Crystal	Space group	System	Method	⁶⁹Ga quadrupole coupling constant [MHz]	net spin within the atom's Voronoi cell [electrons]
wurtzite GaN	P63mc	Zn on Ga's site next to Zn on Ga's site, charge -1, spin 1/2, about Cs symmetry, nucleus: Ga with 4 N at 1.92 to 1.95 Å, 1.92 Å from the atom with the most spin	PBEsol on HSE06 geometries	-8.89	-0.001